## Mg-Ge co-doped wurtzite GaN with 12.5% Mg and 12.5% Ge on the cation sites, stress-free, one quasi-random Ga36Mg6Ge6N48 cell, single domain
r2SCAN+rVV10 results
remark: not checked against measurements
piezoelectric constant e33: 0.86 C/m2
piezoelectric constant e31: -0.44 C/m2
piezoelectric constant e15: -0.31 C/m2
e31,f piezoelectric coefficient of a substrate-clamped film: -0.67 C/m2

## Pca2₁ ZrO2 with 6.25% Ti on the cation sites, (001) film at 0% biaxial strain, one quasi-random Zr30Ti2O64 cell, single domain, axis 1 the long one and 3 along the polarization as counted from fluorite
GGA-PBEsol results
remark: not checked against measurements
piezoelectric constant e33: -1.98 C/m2
piezoelectric constant e31: -2.60 C/m2
piezoelectric constant e32: -2.37 C/m2
piezoelectric constant e15: -0.47 C/m2
piezoelectric constant e24: 0.72 C/m2